compound	case	theory	ionization potential [eV]
ordered W<sub>0.5</sub>Mo<sub>0.5</sub>Te<sub>2</sub>	isolated sheet	revTPSS	4.83
ScTeCl	isolated sheet, +3.6% in-plane uniaxial strain perpendicular to the shortest lattice vector, other dimensions fixed	LDA	7.07